{"compound": "Ca2IrAs", "space_group": "Cmcm", "method": "r2SCAN+rVV10", "volume [Å³/atom]": 21}
{"compound": "La2IrAg", "space_group": "P2_1/m", "method": "r²SCAN", "formation energy [eV/atom]": -0.6}
{"compound": "Li2HgBr4", "space_group": "Fd-3m", "method": "r2SCAN+rVV10", "formation energy [eV/atom]": -1.2}
{"compound": "Y2Si3O3N4", "space_group": "P2_1", "method": "r²SCAN", "net magnetic moment [μB/atom]": 0.0}
{"compound": "AlMo3Si2(NH)2(OH)N6", "space_group": "Cm", "method": "r2SCAN+D4", "energy above competing phases [meV/atom]": 54}
{"compound": "RbSr2Y2Ge2O8(AsO4)", "space_group": "I4_1/acd", "method": "HSE06", "formation energy [eV/atom]": -2.5}
{"compound": "Ni2AlO4 (100)", "space_group": "Fd-3m", "method": "r²SCAN", "work function [eV]": 5.6}
{"compound": "NdPt4In", "space_group": "F-43m", "method": "r²SCAN", "remark": "4f moments left out", "net magnetic moment [μB/atom]": 0.0}
{"compound": "AgIn3Se5", "space_group": "Cm", "method": "r2SCAN+rVV10", "formation energy [eV/atom]": -0.6}
{"compound": "Mg7Zn4RuF24", "space_group": "Pmmm", "method": "r²SCAN", "volume [Å³/atom]": 11}
{"compound": "Ac4GeSe3", "space_group": "I4/mmm", "method": "r²SCAN", "net magnetic moment [μB/atom]": 0.0}
{"compound": "CuTiS2", "space_group": "R3m", "method": "r2SCANh", "net magnetic moment [μB/atom]": 0.0}
{"compound": "In6As2Se5S", "space_group": "Cm", "method": "HSE06", "calculated least direct gap [eV]": 1.41, "calculated band gap with spin-orbit coupling [eV]": 1.34}
{"compound": "phenakite-type Be2GeO4", "method": "r²SCAN", "volume [Å³/atom]": 9}
{"compound": "FeGa2", "space_group": "P4/mmm", "method": "r²SCAN", "largest atomic moment [μB]": 2.32, "magnetisation [T]": 0.00, "size of the spin polarisation at Fermi level [%]": 0.00, "lead of parallel spins over the best other order [meV per magnetic atom]": -81}
{"compound": "Hf2Ge2SbTe", "space_group": "P4mm", "method": "r²SCAN", "density [g/cm³]": 9.90, "energy above competing phases [meV/atom]": 29, "cohesive energy [eV/atom]": 4.83, "states at Fermi level [per eV per atom]": 0.31}